1. Ru (No. 194), (0001) cleavage with Cu replacing Ru atoms at the fracture plane, copper sheet concentration 15.79/nm², equivalent to 1 in each primitive planar cell, neutral supercell, split at an interlayer distance of 2.13 Å: PBEsol on rescaled r2SCAN geometries (remark: not checked against measurements) change in the rigid work of separation per Cu atom (from the pure crystal's) -0.81 eV, peak traction (in rigid separation, estimated at r2SCAN's peak opening) 28.3 GPa, relative change in the peak traction (from the pure crystal's, estimated at r2SCAN's peak opening) -31.3 %